First-principles data

Nb₂TaMo (#47), on the lattice of Nb2WMo
functional: WC
density of electronic states g(E) within roughly 0.2 eV on either side of the Fermi level: 1.133 states/eV per atom
average Fermi velocity: 5.413 10⁵ m/s

AuSb (P21/m)
functional: HSE12s
density of electronic states g(E) within roughly 0.2 eV on either side of the Fermi level: 0.368 states/eV per atom
average Fermi velocity: 11.74 10⁵ m/s